Calculated properties

Compound; Space group; System; Functional; Remark; Result
amorphous oxide of In and Ga in the atomic ratio 1:5; -; "Ga atom (neighbours O at 1.83, 1.85, 1.89 and 1.97 Å; nearest metal Ga at 2.99 Å; 4.15 Å from the defect) at an O vacancy holding one H (charge 0; as H on metal; the missing O was bonded to 1 In and 2 Ga; nearest metals Ga at 1.9 Å, In at 2.2 Å, Ga at 2.3 Å, Ga at 3.1 Å and Ga at 3.5 Å)"; r2SCAN; "a learned potential made the glass; this form is never the stable one in HSE06"; "net s spin on the atom (in its PAW sphere) 0.023 electrons; net p spin on the atom (in its PAW sphere) 0.030 electrons; net d spin on the atom (in its PAW sphere) 0.009 electrons"
α-cristobalite SiO2(101) with 4.9 single silanols per nm²; -; band of the antisymmetric Ru-C stretch of CH bonded to two C and Ru (one mode per cell) at the reacting site after the step O-H* + Ru(EtCp)(dmpd) → O-Ru(EtCp)* + Hdmpd (dmpd = 2,4-dimethylpentadienyl), 1.6 nm² cell; PBEsol; "such values missed their lab check in r2SCAN+rVV10; the product may have lower forms"; harmonic wavenumber 491 cm-1
cubic SrTiO3; Pm-3m; silver substituting for titanium (Ag_Ti); HSE06; a further charge may be stable; "highest stable charge 1 e; lowest stable charge -3 e"
t-HfO2; -; erbium substituting for hafnium (Er_Hf); DD-RSH-CAM; this method missed its lab check; "highest stable charge 1 e; lowest stable charge -1 e"